First-principles data

compound, theory, remark, result
isolated Ru adatom on Cu(111) with 25% Zr in the top layer, transition-state theory on RPBE with r²SCAN+rVV10's prefactor, "not checked against measurements; the adatom is metastable, as it's lower once it enters or rearranges the surface; the added element's arrangement is assumed", adatom hop rate per path along the easy diffusion direction at 25 °C 9.1e+07 s⁻¹; adatom hop rate per path along the easy diffusion direction at 100 °C 6.8e+08 s⁻¹; adatom hop rate per path along the easy diffusion direction at 250 °C 6.8e+09 s⁻¹; adatom hop rate per path along the easy diffusion direction at 400 °C 2.4e+10 s⁻¹
Ru adatom on a pseudomorphic monolayer of Pt on Ru(0001), transition-state theory on PBEsol with r²SCAN+rVV10's prefactor, not checked against measurements; the added element's arrangement is assumed, adatom hop rate per path along the easy diffusion direction at 25 °C 4.7e+09 s⁻¹; adatom hop rate per path along the easy diffusion direction at 100 °C 1.6e+10 s⁻¹; adatom hop rate per path along the easy diffusion direction at 250 °C 6.1e+10 s⁻¹